{"formula": "intermetallic Mg15Sc", "sg": "P-6m2", "xc": "PBEsol", "mean density of states in a window of roughly ±0.4 eV centred on EF [states/eV per atom]": 0.500}
{"formula": "intermetallic YbHg(110)", "sg": "Pm-3m", "case": "13.0 Å slab", "xc": "r2SCAN", "surface energy γ [J/m²]": 0.85}
{"formula": "HfTi2Ir2PdZnIn2", "sg": "Amm2", "xc": "MS2", "remark": "doubtful: it includes the strain energy of another functional's geometry", "mixing enthalpy with respect to Amm2 Ti3Ir2PdZnIn2 and Amm2 Hf3Ir2PdZnIn2 [meV per atom]": 10.67}
{"formula": "sodium oxide NaO", "sg": "Immm", "case": "(010) surface, 4.8 Å slab", "xc": "PBEsol", "electron affinity [eV]": 1.86}
{"formula": "barium copper silver oxide Ba4CuAgO8", "sg": "Cmmm", "xc": "MACE-MPA-0 (machine-learned potential)", "Voigt–Reuss–Hill shear modulus [GPa]": 38.67, "Young's modulus (Voigt–Reuss–Hill average) [GPa]": 100.8, "maximum zone-centre vibrational frequency of the computational cell [cm⁻¹]": 441.1, "mixing enthalpy with respect to I4/mmm Ba2CuO4 and I4/mmm Ba2AgO4 [meV per atom]": -0.205, "isotropic Poisson ratio (VRH)": 0.304, "aggregate compressional wave velocity VP [km/s]": 4.697}
{"formula": "Sn4Sb3Te", "sg": "Cmmm", "case": "neutral Sn vacancy (next to 5 Sb and 1 Te), 32-atom cell", "xc": "LDA", "mean density of states in a window of roughly ±0.4 eV centred on EF [states/eV per atom]": 0.485}
{"formula": "intermetallic PtNiZn3(001)", "sg": "C2/c", "case": "6.4 Å slab", "xc": "r²SCAN+rVV10", "remark": "doubtful: it includes the strain energy of another functional's geometry", "surface energy γ [J/m²]": 1.63}
{"formula": "intermetallic SrMg8Zn4", "sg": "I4/mmm", "case": "V(Sr)^{×}, periodic cell with 52 atoms", "xc": "vdW-DF2", "mean density of states in a window of roughly ±0.4 eV centred on EF [states/eV per atom]": 0.419}
{"formula": "intermetallic Pt5Pd4(001)", "sg": "Immm", "case": "5.8 Å slab", "xc": "r2SCAN", "computed electronic band gap [eV]": 0.00}
{"formula": "intermetallic Mg4AgIn5", "case": "(110) thin film, roughly 9 Å in thickness, outermost In sites occupied by Cd", "xc": "HISS", "remark": "doubtful", "mean density of states in a window of roughly ±0.2 eV centred on EF [states/eV per atom]": 0.362}
{"formula": "yttrium bismuth oxide Y2BiO2", "sg": "I4/mmm", "xc": "LDA", "mean density of states in a window of roughly ±0.4 eV centred on EF [states/eV per atom]": 0.119}
{"formula": "rhodium arsenide RhAs", "sg": "Pnma", "case": "(100) surface, 14.1 Å slab", "xc": "HSE06", "mean density of states in a window of roughly ±0.2 eV centred on EF [states/eV per atom]": 0.319}
{"formula": "intermetallic WMo2Cr(110)", "sg": "P4/mmm", "case": "4.3 Å slab", "xc": "r2SCAN", "surface energy γ [J/m²]": 3.02}
{"formula": "intermetallic V4CuNi3", "sg": "Fmm2", "xc": "N12", "remark": "doubtful: it includes the strain energy of another functional's geometry", "mixing enthalpy with respect to Pmma VNi and Pmma VCu [meV per atom]": 9.425}
{"formula": "Sb2STe2", "case": "V(S)^{×} (3-fold site) in a sheet, periodic cell with 40 atoms", "xc": "HSE06", "height difference Δz between the highest and lowest atoms [Å]": 7.717, "mean outward displacement of first-shell atoms from the defect site [Å]": -0.235}
{"formula": "intermetallic Ta2TiNb3Mo10", "sg": "Amm2", "xc": "r2SCAN", "formation energy per atom [eV atom⁻¹]": -0.13}